crystal, symmetry, case, method, remark, result
amorphous In-Ga-Zn oxide (In:Ga:Zn = 1:3:6), -, "Zn atom (bonded to 4 O; 2.57 Å from the defect) at interstitial H (charge +1; as a hydroxyl; nearest metals Ga at 2.4 Å, Zn at 2.6 Å, Zn at 2.6 Å, Ga at 2.8 Å and Zn at 3.1 Å)", HSE06 on r2SCAN geometries, such values missed their lab check; a learned potential made the glass, ⁶⁷Zn quadrupole coupling constant (C_Q) 22.6 MHz
Mo, Im3̄m, "periodically ordered alloy containing 1 Cr_Mo per 16 Mo lattice sites, neutral Mo15Cr cell of symmetry Pm-3m, in tension along [100], other stresses relaxed", DFT-r2SCAN, "run without spin, though a magnetic state lies lower at the highest stress", elastic strain energy per atom under a tensile strain of 12.5% 224.6 meV atom⁻¹; elastic strain energy per atom under a tensile strain of 13.8% 258.4 meV atom⁻¹; elastic strain energy per atom under a tensile strain of 15% 290.9 meV atom⁻¹
Ti, P63/mmc, "triangular 15-atom Ti island on the (0001) surface, unreconstructed, one layer high on the crystal's own sites, 6×6 cell, bounded by B steps (triangular microfacets)", DFT-PBEsol, -, energy gain upon relaxation 2.02 eV; average bond distance d_avg within the island 2.925 angstrom; average height above the clean terrace 2.15 angstrom
amorphous In-Ga oxide (In:Ga = 3:1), -, "O atom (bonded to 3 In; 3.71 Å from the defect) at interstitial H (charge -1; as H on metal; nearest metals In at 1.8 Å, Ga at 2.1 Å, In at 2.7 Å, In at 2.9 Å and In at 3.3 Å)", DFT-r2SCAN, "not checked against measurements; a learned potential made the glass; usually not the lowest form at this charge; without the cell's charged background, about 0.2 eV higher per unit of positive charge; with the core hole its sign may differ", O 1s XPS binding energy shift (initial-state approximation) referenced to the mean of all O sites in the defect-free film -0.46 eV; change in the atom's initial-state O 1s binding energy on introducing the defect 0.09 eV
bond-breaking step RuOF₄* → RuOF₃* + fluorine adatom on ruthenium (0001) with a preadsorbed NH density of 7.9 nm⁻², -, 1.02 nm² cell, harmonic transition-state theory on optB88-vdW//rev-vdW-DF2, "the same calculation in rev-vdW-DF2 missed its lab check on clean surfaces' barriers; the layer rearranges into a higher form than its reference, and a lower one may exist; the barrier may be too high, as the path starts above the reactants' lowest state; may be too fast, as any rise to the separated fragments isn't counted", base-10 logarithm of the forward reaction rate constant in s⁻¹ at 200 °C 5.7; base-10 logarithm of the forward reaction rate constant in s⁻¹ at 300 °C 7.0; base-10 logarithm of the forward reaction rate constant in s⁻¹ at 400 °C 8.0
monoclinic HfO2, P21/c, "Sn on Hf's site next to Ti on Hf's site, charge -1, spin 1/2, about C1 symmetry, nucleus: O with 3 Hf at 2.12 to 2.21 Å and 1 Ti at 2.19 Å, 2.19 Å from the atom with the most spin", DD-PBE0 on HSE06 geometries, -, ¹⁷O hyperfine coupling (A_xx + A_yy + A_zz)/3 2.34 MHz; uniaxial hyperfine constant b of the oxygen-17 nucleus (A∥ = a + 2b) -1.88 MHz; ¹⁷O quadrupolar coupling constant C_Q -0.63 MHz; N↑ − N↓ in the atom's Voronoi cell 0.015 electrons
"Al,Mo-codoped polar orthorhombic Hf₀.₅Zr₀.₅O₂ (Pca2₁) with 12.5% Al and 6.25% Mo on the cation sites", -, "stress-free, one quasi-random Hf13Zr13Al4Mo2O64 cell, single domain, axis 1 the long one and 3 along the polarization as counted from fluorite", DFT-r2SCAN, not checked against measurements, e33 -2.39 C m⁻²; e31 -4.14 C m⁻²; e32 -2.03 C m⁻²; e15 -0.74 C m⁻²; e24 0.35 C m⁻²
near-interface V_O–H defect in the Al₂O₃/In₀.₅Ga₀.₅As(110) stack, -, "0.3 Å into the amorphous Al2O3 from interface 1, the upper (110) face of In0.5Ga0.5As against Al2O3", DFT-HSE06, one site in one model; includes a wider rearrangement of the stack; the carrier is trapped on other atoms nearby; the passivant doesn't stay bonded at the defect; its depth differs with its charge; not checked against measurements, energy required to remove the H atom to a free neutral atom at fixed defect charge +1 3.02 eV
sinoite (Si₂N₂O), -, "O(N)-N(O) pair, charge -1, spin 1/2, about C1 symmetry, nucleus: N with 3 Si at 1.72 to 1.75 Å, 1.75 Å from the atom with the most spin, the higher in isotropic coupling's size of 2 such", DFT-HSE06, this charge is never the stable one, isotropic part of the nitrogen-14 hyperfine tensor 24.8 MHz; dipolar hyperfine coupling T of ¹⁴N (A∥ = A_iso + 2T) 3.19 MHz; C_Q(¹⁴N) -2.14 MHz; quadrupolar asymmetry parameter η_Q 0.32; N↑ − N↓ in the atom's Voronoi cell 0.064 electrons; integrated s spin density inside the atomic PAW sphere 0.008 electrons
bare rutile SnO2(110), -, "ordered monolayer of C6H6O (R-OH → RO* + H*, R = phenyl, H* on a surface anion), 3.11 molecules per nm², 2 per cell", BEEF-vdW on rev-vdW-DF2 geometries, not checked against measurements; sensitive to the slab's thickness, "ΔE_rxn per molecule (vs uncoated surface + gas, negative if favourable) -1.52 eV"
gaseous IrCl3Br, -, name: bromotrichloroiridium, binary-encounter-Bethe (BEB) theory on Hartree-Fock orbitals with an ωB97M-V threshold, not checked against measurements; a ground state's spin is unsure, total electron-impact ionization cross section Q_ion(12 eV) 0.162 Å²
diamond cubic Si, Fd3̄m, "Crᵢ-C(Si) pair, net spin 5 μB at charge +1 and 4 μB at charge 0, in a metastable form at charge 0", DFT-r2SCAN, "the pair isn't bound at some charges; from an extrapolated curve; such barriers missed their lab check, and real ones can be far lower", classical electron capture barrier at charge +1 from the configuration coordinate diagram 0.05 eV
"HCl-adsorbed bixbyite In₂O₃(111) (6.8 HCl/nm², initially bare)", -, "reaction HCl(g) → HCl(surface, split or whole), 1.78 nm² cell", rev-vdW-DF2//r2SCAN+rVV10, "not checked against measurements; a rebuilt layer, which a real surface needn't reach", "coverage-averaged reaction energy, 0 → this coverage -1.45 eV; ΔE_r averaged over the coverage interval starting at 5.1 nm⁻² and ending at this coverage -1.15 eV"
cyclo[CH₂CH₂CH₂CH₂CH₂CH]* + * → cyclo[CH₂CH₂CH₂CH₂CHCH]* + H* over Rh(100), -, -, harmonic transition-state theory on RPBE//rev-vdW-DF2, -, "base-10 logarithm of the forward reaction rate constant in s⁻¹ at 200 °C 10.3; base-10 logarithm of the forward reaction rate constant in s⁻¹ at 300 °C 10.8; base-10 logarithm of the forward reaction rate constant in s⁻¹ at 400 °C 11.1; log10 k_b (s⁻¹ per site, unit coverages) at 300 °C 7.6"
bare hexagonal La2O3(0001), -, "Mo atom (in F5Mo; bonded to 5 F, and to O of the surface) of reacted MoF6 (split into F5MoO (with O from the slab, on La) and F (on La)), coverage 0.83 per nm²", HSE06 ΔSCF on r2SCAN+rVV10 geometries, "its lab check passed, but had no case like this; its calibration, in a metal, may not carry over; other products may be lower; a little less sure, as it converged slowly; functionals disagree widely; less sure for a transition metal in a compound", "Mo 3d5/2 binding energy (referenced to the vacuum level of the adsorbate-free surface, calibrated to one measured line) 238.99 eV"
"Ge(100)-(2×1):H,OH with one of each on every dimer and all OH along the same edge of the row", -, "Zn atom (in C2H5Zn; bonded to C, and to 2 O of the surface) of the adsorbed product of the step O-H* + ZnEt2 → O-ZnEt* + C2H6, coverage 0.78 per nm²", r2SCAN on r2SCAN+rVV10 geometries, the product may have lower forms, "Bader atomic charge q(Zn) in the electronic ground state 1.01 e; Q_Bader of Zn (final state, incl. core-hole charge) 1.57 e; adsorbate's uptake of Bader electrons in response to core ionisation (overstates the charge transfer) 0.24"
bare Ta(110) surface, -, "Cl atom (bonded to 4 Ta of the surface) of reacted WCl5 (split into ClW (on Ta) and 4 × Cl (on Ta)), coverage 0.81 per nm²", RPBE ΔSCF on r2SCAN+rVV10 geometries, "its lab check passed, but had no case like this; other products may be lower", "Cl 2p3/2 binding energy (referenced to the Fermi level, calibrated to one measured line) 199.91 eV"
amorphous 1:2:1 indium-gallium-zinc oxide, -, "Ga atom (neighbours O at 1.88, 1.88, 1.95, 2.02 and 2.08 Å; nearest metal Ga at 2.78 Å; 3.63 Å from the defect) at an O vacancy (charge +2; the missing O was bonded to 1 In and 3 Ga; nearest metals In at 2.0 Å, Ga at 2.3 Å, Ga at 2.3 Å, Ga at 2.6 Å and Ga at 3.4 Å)", LAK ΔSCF on r2SCAN geometries, "not checked against measurements; a learned potential made the glass; includes a lasting rearrangement of the glass; without the cell's charged background, about 0.2 eV higher per unit of positive charge", "E_B(Ga 2p) − ⟨E_B(Ga 2p, defect-free film)⟩ 0.55 eV"
"initially bare tetragonal SrTiO3(001), SrO-ended, after adsorbing 0.8 HCl per nm²", -, 1.21 nm² cell, r2SCAN+rVV10, from a provisional projection, "mean ICOHP of the intact back bonds to Sr, Ti before the modification (surface O bonded to 1 H of the added atoms) -1.90 eV; mean ICOHP of the intact back bonds to Sr, Ti after the modification (surface O bonded to 1 H of the added atoms) -1.11 eV"
amorphous Ga-Zn mixed oxide with a molar Ga-to-Zn ratio of 1:1, -, "O atom (bonded to 1 Ga and 3 Zn; 3.48 Å from the defect) at interstitial H (charge +1; as a hydroxyl; nearest metals Zn at 2.3 Å, Zn at 2.3 Å, Ga at 2.4 Å, Zn at 2.5 Å and Ga at 3.0 Å)", HSE06 on r2SCAN geometries, such values missed their lab check; a learned potential made the glass, C_Q(¹⁷O) 3.02 MHz
"(Ti_Mg)_1(Li_Mg)_2 in rock-salt MgO, 16-f.u. cell", -, "lowest arrangement found, stress-free, space group I4/mmm", DD-PBE0 on r2SCAN+rVV10 geometries, not checked against measurements, calculated band-gap energy 6.05 eV
cubic Y₂O₃, -, "Cl(O), charge -1, spin 1, about C1 symmetry, nucleus: Y with 6 O at 2.23 to 2.38 Å, 3.47 Å from the atom with the most spin", PBEsol on HSE06 geometries, -, N↑ − N↓ in the atom's Voronoi cell 0.113 electrons
"aniline adsorbed on chlorinated α-Al2O3(0001), with 5.1 terminal Cl and 5.1 bridging OH per nm²", -, "coverage 0.73 per nm², intact", RPBE-D3//r2SCAN+rVV10, "not checked against measurements; distant slab atoms move, so it may depend on the cell's size; at best metastable, as a reacted form is lower in r2SCAN+rVV10", binding energy to the surface (negative if bound) -0.74 eV
amorphous SiOCN with 11 at.% H (Si₄₀O₄₀N₁₈C₁₀H₁₄ model), -, "one NO molecule, at one cell's bottleneck, in a ring of 8 Si, 2 C, 1 N and 5 O atoms, centred 1.96 Å from the nearest atom of the undisturbed glass, closest contact N to H 2.33 Å", transition-state theory on r2SCAN+rVV10, not checked against measurements; the glass is a bond-switching model; the search can miss sites where the gas takes an electron or reacts; may hold only below about 10^5 Pa; uncertain by an order of magnitude or more; a real film may be far more permeable, log10 of that cell's dilute-gas permeability in mol/(m s Pa) at 25 °C -28.9